compound; case; functional; remark; result
amorphous SiO2 with 4.1 Si-CH3 per nm²; recoil ejection of H from the surface, 5.086 eV H recoil perpendicular to and away from the surface, outermost site, 1 H–C surface bond, cell area 1.45 nm², 0 K, one run; r2SCAN molecular dynamics; a learned potential made the glass; "E_kin,⊥ of the H atom at 1.83 fs 3.49 eV; E_kin,⊥ of the H atom at 4.27 fs 1.38 eV; E_kin,⊥ of the H atom at 8.17 fs 0.41 eV; E_kin,⊥ of the H atom at 16.93 fs 0.08 eV; E_kin,⊥ of the H atom at 31.77 fs 0.07 eV"
NH2/NH-terminated amorphous Si3N4 after structural rearrangement; recoil ejection of H from the surface, 5.724 eV H recoil perpendicular to and away from the surface, outermost site, 1 H–N surface bond, cell area 1.16 nm², 0 K, one run; r2SCAN molecular dynamics; a learned potential made the glass; "E_kin,⊥ of the H atom at 1.74 fs 3.69 eV; E_kin,⊥ of the H atom at 4.16 fs 1.19 eV; E_kin,⊥ of the H atom at 8.98 fs 0.28 eV; E_kin,⊥ of the H atom at 16.58 fs 0.22 eV; E_kin,⊥ of the H atom at 24.5 fs 0.22 eV"